Computed values

Formula	Space group	Theory	Remark	Energy of mixing ΔE_mix (reference states: BaPbHf2O6 and BaPbZr2O6, both in space group Fm-3m) [meV/atom]
BaPbHfZrO6	F-43m	SevenNet-l3i5 (machine-learned potential)	-	-1.358
Ba2Pb2HfZr3O12	P-4m2	DFT (r2SCAN)	doubtful: the cell and its end members may not have kept one structure	0.011